1. Ag2OF2 in C2/m: DFT-r2SCAN elastic constant (C44) 2.8 GPa, elastic constant (C55) 11.7 GPa, elastic constant (C66) 1.6 GPa, elastic constant (C15) -7.1 GPa, elastic constant (C25) -15.3 GPa, elastic constant (C35) -14.4 GPa
2. BaAsS3 in P21/c: r2SCAN+rVV10 elastic constant (C11) 39.5 GPa, elastic constant (C12) 20.8 GPa, elastic constant (C13) 24.1 GPa, elastic constant (C22) 34.3 GPa, elastic constant (C23) 24.8 GPa, elastic constant (C33) 48.5 GPa
3. C5H10 in P2_1/c, #14: r2SCAN+rVV10 elastic constant (C11) 16.4 GPa, elastic constant (C12) 8.2 GPa, elastic constant (C13) 4.8 GPa, elastic constant (C22) 17.0 GPa, elastic constant (C23) 3.8 GPa, elastic constant (C33) 21.7 GPa
4. RhVTa2 in Ama2, #40: DFT-r2SCAN elastic constant (C11) 461 GPa, elastic constant (C12) 120 GPa, elastic constant (C13) 121 GPa, elastic constant (C22) 377 GPa, elastic constant (C23) 203 GPa, elastic constant (C33) 378 GPa
5. Bi2O7Se in P1, #1: DFT-r2SCAN elastic constant (C11) 78.9 GPa, elastic constant (C12) 43.1 GPa, elastic constant (C13) 26.0 GPa, elastic constant (C22) 79.3 GPa, elastic constant (C23) 32.8 GPa, elastic constant (C33) 89.2 GPa
6. OsErB4 in Pbam, #55: DFT-r2SCAN elastic constant (C44) 174 GPa, elastic constant (C55) 187 GPa, elastic constant (C66) 235 GPa
7. ZnMn2CrO6 in P1: r2SCAN+U elastic constant (C24) 25.2 GPa, elastic constant (C25) -16.1 GPa, elastic constant (C26) 1.2 GPa, elastic constant (C34) 17.3 GPa, elastic constant (C35) -6.6 GPa, elastic constant (C36) 1.1 GPa
8. Zn8PdIr2 in Immm, #71: DFT-r2SCAN elastic constant (C11) 223 GPa, elastic constant (C12) 109 GPa, elastic constant (C13) 143 GPa, elastic constant (C22) 159 GPa, elastic constant (C23) 115 GPa, elastic constant (C33) 166 GPa